DFT results

PBE+D3(BJ) predicts that HfTiS2Se2 in Pm (remark: doubtful) has a density of states within about 0.2 eV of the Fermi level of 0.129 states/eV per atom.

DFT-PBE gives the (110) surface of Heusler LiPd2Ge in Fm-3m (6.4 Å film) a density of states within about 0.2 eV of the Fermi level of 0.442 states/eV per atom.

DFT-PBE predicts that the (11-20) surface of wurtzite CdS in P63mc (10.3 Å film) (remark: doubtful: it includes the strain energy of another functional's geometry) has a surface energy of 0.33 J/m².

DFT-PBE predicts that a Ge atom occupying a Si lattice site (Ge_Si) (6-fold site) in NbReSi in P6̄2m, No. 189 (x_Ge = 16.7%) has a density of states within about 0.4 eV of the Fermi level of 0.624 states/eV per atom.